Relaxed structures from a DFT study of SiH3CH3 adsorbed on Si-terminated NiSi2(111) precovered with 15.6 Ni per nm²

They can include metastable forms and reference structures, such as a clean host or a free molecule. Learned potentials proposed many of the starting structures, and made any amorphous part.

A slab (CH6Ni54Si73), relaxed in rev-vdW-DF2 with the first 54 atoms held:
134
Lattice="11.5344 0 0 -5.7672 9.9891 0 0 0 30" pbc="T T F"
Si 0 2.22 6
Si 3.845 2.22 6
Si 7.69 2.22 6
Si -1.922 5.55 6
Si 1.922 5.55 6
Si 5.767 5.55 6
Si -3.845 8.879 6
Si 0 8.879 6
Si 3.845 8.879 6
Ni 1.922 1.11 6.785
Ni 5.767 1.11 6.785
Ni 9.612 1.11 6.785
Ni 0 4.44 6.785
Ni 3.845 4.44 6.785
Ni 7.69 4.44 6.785
Ni -1.922 7.769 6.785
Ni 1.922 7.769 6.785
Ni 5.767 7.769 6.785
Si 0 0 7.57
Si 3.845 0 7.57
Si 7.69 0 7.57
Si -1.922 3.33 7.57
Si 1.922 3.33 7.57
Si 5.767 3.33 7.57
Si -3.845 6.659 7.57
Si 0 6.659 7.57
Si 3.845 6.659 7.57
Si 1.922 1.11 9.139
Si 5.767 1.11 9.139
Si 9.612 1.11 9.139
Si 0 4.44 9.139
Si 3.845 4.44 9.139
Si 7.69 4.44 9.139
Si -1.922 7.769 9.139
Si 1.922 7.769 9.139
Si 5.767 7.769 9.139
Ni 0 0 9.924
Ni 3.845 0 9.924
Ni 7.69 0 9.924
Ni -1.922 3.33 9.924
Ni 1.922 3.33 9.924
Ni 5.767 3.33 9.924
Ni -3.845 6.659 9.924
Ni 0 6.659 9.924
Ni 3.845 6.659 9.924
Si 0 2.22 10.709
Si 3.845 2.22 10.709
Si 7.69 2.22 10.709
Si -1.922 5.55 10.709
Si 1.922 5.55 10.709
Si 5.767 5.55 10.709
Si -3.845 8.879 10.709
Si 0 8.879 10.709
Si 3.845 8.879 10.709
Si -1.907 3.323 12.283
Si 1.934 3.322 12.283
Si 5.781 3.322 12.294
Si -3.831 6.654 12.283
Si 0.013 6.652 12.284
Si 3.858 6.654 12.283
Si -5.754 9.982 12.298
Si -1.91 9.981 12.283
Si 1.936 9.98 12.283
Ni 0.014 2.225 13.05
Ni 3.846 2.205 13.04
Ni 7.716 2.205 13.039
Ni -1.912 5.541 13.037
Ni 1.939 5.54 13.037
Ni 5.781 5.557 13.04
Ni -3.821 8.866 13.049
Ni 0.013 8.875 13.036
Ni 3.848 8.865 13.05
Si 1.919 1.093 13.939
Si 5.78 1.124 13.909
Si 9.643 1.092 13.939
Si 3.876 4.422 13.911
Si 7.684 4.423 13.909
Si 5.781 7.782 13.939
Si 0.011 4.442 13.956
Si -1.902 7.758 13.954
Si 1.927 7.759 13.956
Si 0.014 2.243 15.414
Si 3.811 2.184 15.399
Si 7.754 2.183 15.397
Si -1.966 5.513 15.357
Si 1.99 5.511 15.358
Si 5.781 5.598 15.399
Si -3.803 8.856 15.414
Si 0.01 8.936 15.356
Si 3.832 8.856 15.414
Ni 5.787 1.178 16.148
Ni 7.64 4.389 16.148
Ni 1.886 1.068 16.187
Ni 9.686 1.068 16.187
Ni 3.931 4.391 16.151
Ni 0.015 4.481 16.219
Ni -1.859 7.733 16.218
Ni 1.895 7.737 16.22
Ni 5.786 7.824 16.187
Ni -1.992 5.495 17.544
Ni 2.019 5.493 17.545
Si 0.015 6.651 17.46
Ni 0.013 8.969 17.544
Ni 3.812 2.183 17.625
Ni 7.748 2.188 17.622
Ni 5.783 5.598 17.625
Ni 3.782 8.824 17.65
Ni 0.018 2.303 17.651
Ni -3.751 8.826 17.651
Si 5.782 3.322 17.991
Si -5.75 9.98 18.016
Si -1.883 3.341 18.31
Si 1.915 3.341 18.323
Si -3.797 6.664 18.33
Si 3.831 6.662 18.322
Si -1.902 9.949 18.329
Si 1.934 9.951 18.308
Ni 1.908 1.085 18.726
Ni 5.782 1.133 18.703
Ni 9.654 1.087 18.722
Ni 3.886 4.417 18.705
Ni 7.678 4.418 18.703
Ni 5.782 7.795 18.725
Ni 0.014 4.678 18.807
Ni -1.692 7.639 18.807
Ni 1.721 7.64 18.805
Si 0.026 6.656 20.201
H 0.012 4.934 20.333
H -1.485 7.49 20.332
H 1.539 7.508 20.329
C 0.043 6.673 22.104
H -0.848 6.16 22.496
H 0.944 6.161 22.473
H 0.049 7.711 22.466

A slab (CH6Ni54Si73), relaxed in rev-vdW-DF2 with the first 54 atoms held:
134
Lattice="11.5344 0 0 -5.7672 9.9891 0 0 0 30" pbc="T T F"
Si 0 2.22 6
Si 3.845 2.22 6
Si 7.69 2.22 6
Si -1.922 5.55 6
Si 1.922 5.55 6
Si 5.767 5.55 6
Si -3.845 8.879 6
Si 0 8.879 6
Si 3.845 8.879 6
Ni 1.922 1.11 6.785
Ni 5.767 1.11 6.785
Ni 9.612 1.11 6.785
Ni 0 4.44 6.785
Ni 3.845 4.44 6.785
Ni 7.69 4.44 6.785
Ni -1.922 7.769 6.785
Ni 1.922 7.769 6.785
Ni 5.767 7.769 6.785
Si 0 0 7.57
Si 3.845 0 7.57
Si 7.69 0 7.57
Si -1.922 3.33 7.57
Si 1.922 3.33 7.57
Si 5.767 3.33 7.57
Si -3.845 6.659 7.57
Si 0 6.659 7.57
Si 3.845 6.659 7.57
Si 1.922 1.11 9.139
Si 5.767 1.11 9.139
Si 9.612 1.11 9.139
Si 0 4.44 9.139
Si 3.845 4.44 9.139
Si 7.69 4.44 9.139
Si -1.922 7.769 9.139
Si 1.922 7.769 9.139
Si 5.767 7.769 9.139
Ni 0 0 9.924
Ni 3.845 0 9.924
Ni 7.69 0 9.924
Ni -1.922 3.33 9.924
Ni 1.922 3.33 9.924
Ni 5.767 3.33 9.924
Ni -3.845 6.659 9.924
Ni 0 6.659 9.924
Ni 3.845 6.659 9.924
Si 0 2.22 10.709
Si 3.845 2.22 10.709
Si 7.69 2.22 10.709
Si -1.922 5.55 10.709
Si 1.922 5.55 10.709
Si 5.767 5.55 10.709
Si -3.845 8.879 10.709
Si 0 8.879 10.709
Si 3.845 8.879 10.709
Si -1.908 3.322 12.283
Si 1.934 3.322 12.283
Si 5.78 3.322 12.294
Si -3.832 6.654 12.283
Si 0.012 6.652 12.284
Si 3.857 6.654 12.283
Si -5.754 9.981 12.298
Si -1.911 9.98 12.283
Si 1.936 9.98 12.283
Ni 0.013 2.225 13.05
Ni 3.845 2.205 13.04
Ni 7.715 2.205 13.039
Ni -1.912 5.541 13.037
Ni 1.938 5.54 13.037
Ni 5.78 5.556 13.04
Ni -3.821 8.866 13.048
Ni 0.012 8.875 13.037
Ni 3.847 8.865 13.05
Si 1.918 1.092 13.939
Si 5.779 1.124 13.909
Si 9.643 1.092 13.939
Si 3.875 4.422 13.912
Si 7.684 4.423 13.909
Si 5.78 7.782 13.939
Si 0.011 4.441 13.956
Si -1.903 7.758 13.954
Si 1.926 7.759 13.957
Si 0.014 2.243 15.414
Si 3.81 2.184 15.399
Si 7.754 2.183 15.397
Si -1.966 5.513 15.356
Si 1.99 5.511 15.358
Si 5.78 5.597 15.399
Si -3.804 8.856 15.414
Si 0.01 8.936 15.357
Si 3.831 8.856 15.414
Ni 5.786 1.178 16.148
Ni 7.64 4.389 16.148
Ni 1.885 1.068 16.187
Ni 9.685 1.068 16.187
Ni 3.93 4.39 16.151
Ni 0.014 4.481 16.22
Ni -1.859 7.733 16.218
Ni 1.894 7.736 16.22
Ni 5.785 7.823 16.187
Ni -1.993 5.495 17.544
Ni 2.019 5.494 17.546
Si 0.015 6.651 17.46
Ni 0.012 8.968 17.544
Ni 3.811 2.183 17.625
Ni 7.746 2.187 17.622
Ni 5.782 5.598 17.625
Ni 0.017 2.303 17.651
Ni -3.752 8.826 17.651
Ni 3.781 8.823 17.651
Si 5.781 3.322 17.992
Si -5.752 9.98 18.015
Si -1.884 3.34 18.309
Si 1.913 3.341 18.323
Si -3.799 6.663 18.329
Si 3.83 6.662 18.323
Si -1.903 9.947 18.329
Si 1.933 9.951 18.31
Ni 1.907 1.085 18.726
Ni 5.78 1.132 18.704
Ni 9.653 1.086 18.722
Ni 3.885 4.417 18.705
Ni 7.677 4.417 18.704
Ni 5.781 7.795 18.726
Ni 0.011 4.678 18.806
Ni -1.694 7.637 18.806
Ni 1.722 7.64 18.806
Si 0.015 6.647 20.202
H 0.032 4.918 20.332
H -1.478 7.521 20.331
H 1.514 7.503 20.332
C 0.008 6.643 22.105
H -0.889 6.125 22.474
H 0.902 6.125 22.482
H 0.007 7.676 22.482

A slab (CH6Ni54Si73), relaxed in rev-vdW-DF2 with the first 54 atoms held:
134
Lattice="11.5344 0 0 -5.7672 9.9891 0 0 0 30" pbc="T T F"
Si 0 2.22 6
Si 3.845 2.22 6
Si 7.69 2.22 6
Si -1.922 5.55 6
Si 1.922 5.55 6
Si 5.767 5.55 6
Si -3.845 8.879 6
Si 0 8.879 6
Si 3.845 8.879 6
Ni 1.922 1.11 6.785
Ni 5.767 1.11 6.785
Ni 9.612 1.11 6.785
Ni 0 4.44 6.785
Ni 3.845 4.44 6.785
Ni 7.69 4.44 6.785
Ni -1.922 7.769 6.785
Ni 1.922 7.769 6.785
Ni 5.767 7.769 6.785
Si 0 0 7.57
Si 3.845 0 7.57
Si 7.69 0 7.57
Si -1.922 3.33 7.57
Si 1.922 3.33 7.57
Si 5.767 3.33 7.57
Si -3.845 6.659 7.57
Si 0 6.659 7.57
Si 3.845 6.659 7.57
Si 1.922 1.11 9.139
Si 5.767 1.11 9.139
Si 9.612 1.11 9.139
Si 0 4.44 9.139
Si 3.845 4.44 9.139
Si 7.69 4.44 9.139
Si -1.922 7.769 9.139
Si 1.922 7.769 9.139
Si 5.767 7.769 9.139
Ni 0 0 9.924
Ni 3.845 0 9.924
Ni 7.69 0 9.924
Ni -1.922 3.33 9.924
Ni 1.922 3.33 9.924
Ni 5.767 3.33 9.924
Ni -3.845 6.659 9.924
Ni 0 6.659 9.924
Ni 3.845 6.659 9.924
Si 0 2.22 10.709
Si 3.845 2.22 10.709
Si 7.69 2.22 10.709
Si -1.922 5.55 10.709
Si 1.922 5.55 10.709
Si 5.767 5.55 10.709
Si -3.845 8.879 10.709
Si 0 8.879 10.709
Si 3.845 8.879 10.709
Si -1.91 3.32 12.292
Si 1.932 3.324 12.279
Si 5.782 3.323 12.28
Si -3.833 6.653 12.291
Si 0.015 6.653 12.292
Si 3.858 6.655 12.287
Si -5.758 9.979 12.287
Si -1.91 9.979 12.28
Si 1.939 9.979 12.287
Ni 0.015 2.209 13.042
Ni 3.857 2.213 13.026
Ni 7.699 2.208 13.042
Ni -1.91 5.542 13.046
Ni 1.939 5.541 13.042
Ni 5.777 5.541 13.043
Ni -3.833 8.874 13.043
Ni 0.015 8.876 13.042
Ni 3.858 8.871 13.047
Si 1.928 1.098 13.948
Si 9.624 1.098 13.932
Si 0.017 4.429 13.929
Si 3.857 4.44 13.949
Si 7.697 4.428 13.931
Si -1.909 7.768 13.93
Si 1.938 7.764 13.932
Si 5.775 7.764 13.933
Si 5.785 1.099 13.951
Si 3.856 2.213 15.318
Si 0.007 2.201 15.392
Si 7.711 2.198 15.394
Si -1.909 5.542 15.398
Si 1.942 5.553 15.392
Si 5.776 5.555 15.394
Si -3.844 8.868 15.393
Si 0.029 8.871 15.394
Si 3.858 8.871 15.427
Ni 1.941 1.096 16.214
Ni 5.783 1.101 16.217
Ni 9.632 1.093 16.177
Ni 0.031 4.421 16.169
Ni 3.866 4.429 16.215
Ni 7.695 4.419 16.17
Ni -1.902 7.774 16.17
Ni 1.946 7.76 16.177
Ni 5.779 7.763 16.178
Ni 3.858 2.211 17.481
Ni 0.011 2.176 17.614
Ni 7.707 2.173 17.616
Ni -1.909 5.541 17.613
Ni 1.965 5.561 17.614
Ni 5.755 5.562 17.616
Ni -3.862 8.883 17.616
Ni 0.049 8.887 17.616
Ni 3.855 8.872 17.666
Si 1.907 3.338 17.938
Si 5.813 3.336 17.938
Si -1.906 9.945 17.938
Si -1.907 3.318 18.172
Si -3.83 6.651 18.186
Si 0.017 6.651 18.172
Si 0.04 0.005 18.282
Si 7.678 0.006 18.3
Si 3.86 6.621 18.284
Ni 9.627 1.109 18.746
Ni 0.027 4.424 18.707
Ni 7.692 4.423 18.707
Ni -1.907 7.775 18.707
Ni 1.931 7.756 18.746
Ni 5.786 7.758 18.745
Ni 2.066 1.177 18.815
Ni 5.651 1.177 18.819
Ni 3.858 4.28 18.815
Si 3.849 2.218 20.084
H 2.352 1.299 20.318
H 5.352 1.347 20.322
H 3.896 3.977 20.318
C 3.826 2.233 21.996
H 2.925 2.755 22.349
H 3.82 1.202 22.377
H 4.718 2.754 22.374

A slab (CH6Ni54Si73), relaxed in rev-vdW-DF2 with the first 54 atoms held:
134
Lattice="11.5344 0 0 -5.7672 9.9891 0 0 0 30" pbc="T T F"
Si 0 2.22 6
Si 3.845 2.22 6
Si 7.69 2.22 6
Si -1.922 5.55 6
Si 1.922 5.55 6
Si 5.767 5.55 6
Si -3.845 8.879 6
Si 0 8.879 6
Si 3.845 8.879 6
Ni 1.922 1.11 6.785
Ni 5.767 1.11 6.785
Ni 9.612 1.11 6.785
Ni 0 4.44 6.785
Ni 3.845 4.44 6.785
Ni 7.69 4.44 6.785
Ni -1.922 7.769 6.785
Ni 1.922 7.769 6.785
Ni 5.767 7.769 6.785
Si 0 0 7.57
Si 3.845 0 7.57
Si 7.69 0 7.57
Si -1.922 3.33 7.57
Si 1.922 3.33 7.57
Si 5.767 3.33 7.57
Si -3.845 6.659 7.57
Si 0 6.659 7.57
Si 3.845 6.659 7.57
Si 1.922 1.11 9.139
Si 5.767 1.11 9.139
Si 9.612 1.11 9.139
Si 0 4.44 9.139
Si 3.845 4.44 9.139
Si 7.69 4.44 9.139
Si -1.922 7.769 9.139
Si 1.922 7.769 9.139
Si 5.767 7.769 9.139
Ni 0 0 9.924
Ni 3.845 0 9.924
Ni 7.69 0 9.924
Ni -1.922 3.33 9.924
Ni 1.922 3.33 9.924
Ni 5.767 3.33 9.924
Ni -3.845 6.659 9.924
Ni 0 6.659 9.924
Ni 3.845 6.659 9.924
Si 0 2.22 10.709
Si 3.845 2.22 10.709
Si 7.69 2.22 10.709
Si -1.922 5.55 10.709
Si 1.922 5.55 10.709
Si 5.767 5.55 10.709
Si -3.845 8.879 10.709
Si 0 8.879 10.709
Si 3.845 8.879 10.709
Si -1.903 3.325 12.297
Si 1.936 3.323 12.283
Si 5.78 3.321 12.286
Si 3.855 6.649 12.292
Si -3.829 6.654 12.282
Si 0.014 6.652 12.283
Si -5.752 9.983 12.282
Si -1.91 9.982 12.284
Si 1.935 9.981 12.286
Ni 0.027 2.206 13.046
Ni 3.855 2.216 13.042
Ni 7.7 2.21 13.041
Ni 1.927 5.537 13.041
Ni 5.787 5.537 13.037
Ni -1.907 5.558 13.047
Ni -3.832 8.873 13.037
Ni 0.015 8.867 13.041
Ni 3.857 8.878 13.036
Si 5.771 1.098 13.926
Si 9.632 1.114 13.926
Si 0.001 4.425 13.935
Si 3.852 4.447 13.92
Si 7.718 4.431 13.927
Si 1.944 7.752 13.921
Si 5.771 7.756 13.909
Si 1.945 1.099 13.967
Si -1.909 7.773 13.969
Si 0.044 2.195 15.405
Si 7.687 2.204 15.391
Si 3.858 2.26 15.38
Si 1.895 5.52 15.407
Si 5.813 5.521 15.386
Si -1.905 5.575 15.405
Si 0.053 8.846 15.379
Si -3.863 8.856 15.362
Si 3.86 8.904 15.386
Ni 5.746 7.731 16.147
Ni 1.99 1.073 16.24
Ni 5.754 1.081 16.165
Ni 9.637 1.135 16.169
Ni -0.028 4.4 16.18
Ni 7.746 4.418 16.169
Ni 3.858 4.488 16.16
Ni 1.988 7.729 16.161
Ni -1.907 7.812 16.241
Ni 0.075 2.186 17.632
Ni 7.68 2.198 17.609
Ni 3.855 2.273 17.587
Ni 1.883 5.512 17.637
Ni 5.797 5.519 17.606
Ni -1.896 5.607 17.631
Ni -3.9 8.834 17.553
Ni 0.063 8.835 17.586
Ni 3.852 8.897 17.606
Si 3.881 0.003 17.729
Si -1.896 3.327 18.04
Si 3.84 6.639 18.031
Si -3.828 6.643 18.196
Si -5.758 9.984 18.215
Si 1.939 9.984 18.236
Si 1.942 3.28 18.325
Si 5.787 3.318 18.25
Si -0.019 6.676 18.332
Ni 5.742 1.077 18.707
Ni 9.629 1.129 18.72
Ni -0.009 4.418 18.734
Ni 3.854 4.45 18.724
Ni 7.729 4.422 18.719
Ni 5.748 7.74 18.696
Ni 1.951 7.75 18.724
Ni 2.04 0.967 18.825
Ni -1.976 7.919 18.826
H 2.081 1.024 20.348
H -1.934 7.909 20.35
Si -2.745 9.498 20.439
H 5.182 0.77 20.693
C 4.44 0.319 21.397
H -3.75 8.924 21.387
H 4.079 1.138 22.038
H -0.779 9.574 22.006

A slab (CH6Ni54Si73), relaxed in rev-vdW-DF2 with the first 54 atoms held:
134
Lattice="11.5344 0 0 -5.7672 9.9891 0 0 0 30" pbc="T T F"
Si 0 2.22 6
Si 3.845 2.22 6
Si 7.69 2.22 6
Si -1.922 5.55 6
Si 1.922 5.55 6
Si 5.767 5.55 6
Si -3.845 8.879 6
Si 0 8.879 6
Si 3.845 8.879 6
Ni 1.922 1.11 6.785
Ni 5.767 1.11 6.785
Ni 9.612 1.11 6.785
Ni 0 4.44 6.785
Ni 3.845 4.44 6.785
Ni 7.69 4.44 6.785
Ni -1.922 7.769 6.785
Ni 1.922 7.769 6.785
Ni 5.767 7.769 6.785
Si 0 0 7.57
Si 3.845 0 7.57
Si 7.69 0 7.57
Si -1.922 3.33 7.57
Si 1.922 3.33 7.57
Si 5.767 3.33 7.57
Si -3.845 6.659 7.57
Si 0 6.659 7.57
Si 3.845 6.659 7.57
Si 1.922 1.11 9.139
Si 5.767 1.11 9.139
Si 9.612 1.11 9.139
Si 0 4.44 9.139
Si 3.845 4.44 9.139
Si 7.69 4.44 9.139
Si -1.922 7.769 9.139
Si 1.922 7.769 9.139
Si 5.767 7.769 9.139
Ni 0 0 9.924
Ni 3.845 0 9.924
Ni 7.69 0 9.924
Ni -1.922 3.33 9.924
Ni 1.922 3.33 9.924
Ni 5.767 3.33 9.924
Ni -3.845 6.659 9.924
Ni 0 6.659 9.924
Ni 3.845 6.659 9.924
Si 0 2.22 10.709
Si 3.845 2.22 10.709
Si 7.69 2.22 10.709
Si -1.922 5.55 10.709
Si 1.922 5.55 10.709
Si 5.767 5.55 10.709
Si -3.845 8.879 10.709
Si 0 8.879 10.709
Si 3.845 8.879 10.709
Si -1.907 3.324 12.282
Si 1.937 3.322 12.283
Si 5.778 3.32 12.292
Si -3.83 6.653 12.282
Si 0.013 6.652 12.284
Si 3.857 6.652 12.286
Si -5.748 9.985 12.297
Si -1.909 9.982 12.283
Si 1.935 9.98 12.286
Ni 0.016 2.228 13.046
Ni 3.849 2.207 13.041
Ni 7.71 2.207 13.037
Ni -1.91 5.543 13.037
Ni 1.937 5.537 13.041
Ni 5.779 5.549 13.037
Ni -3.817 8.866 13.046
Ni 0.01 8.876 13.041
Ni 3.855 8.869 13.041
Si 1.923 1.095 13.935
Si 5.774 1.117 13.92
Si 9.64 1.101 13.926
Si 3.866 4.422 13.921
Si 7.693 4.427 13.909
Si 1.926 7.757 13.926
Si 5.787 7.774 13.927
Si 0.013 4.444 13.968
Si -1.899 7.758 13.967
Si 0.018 2.245 15.405
Si 3.817 2.19 15.407
Si 7.736 2.191 15.386
Si -1.941 5.526 15.362
Si 1.976 5.516 15.379
Si 5.783 5.574 15.386
Si -3.8 8.854 15.405
Si 0.013 8.92 15.379
Si 3.842 8.862 15.391
Ni 7.668 4.401 16.147
Ni 1.894 1.07 16.18
Ni 9.668 1.087 16.169
Ni 5.781 1.158 16.16
Ni 3.911 4.399 16.161
Ni 0.015 4.482 16.241
Ni -1.855 7.732 16.239
Ni 1.908 7.74 16.166
Ni 5.792 7.794 16.169
Ni 3.805 2.182 17.636
Ni 7.72 2.189 17.606
Ni 0.027 2.277 17.631
Ni -1.978 5.503 17.553
Ni 1.986 5.505 17.586
Ni 5.774 5.568 17.607
Ni -3.769 8.844 17.632
Ni 0.01 8.933 17.586
Ni 3.835 8.857 17.609
Si 0.036 6.662 17.725
Si 5.763 3.31 18.03
Si -5.741 9.986 18.038
Si -1.906 3.313 18.198
Si -3.835 6.654 18.218
Si 3.861 6.654 18.238
Si 1.904 3.345 18.332
Si -1.903 9.939 18.325
Si 1.942 9.977 18.25
Ni 1.913 1.087 18.733
Ni 5.777 1.12 18.723
Ni 9.651 1.092 18.718
Ni 3.873 4.42 18.724
Ni 7.67 4.41 18.696
Ni 1.896 7.736 18.709
Ni 5.784 7.789 18.72
Ni -0.053 4.589 18.825
Ni -1.804 7.625 18.825
H -0.011 4.58 20.349
H -1.753 7.689 20.347
Si -0.813 6.173 20.438
H 1.354 7.426 20.678
H -1.814 5.605 21.394
C 0.611 6.981 21.386
H 1.158 6.247 21.995
H 0.255 7.804 22.024
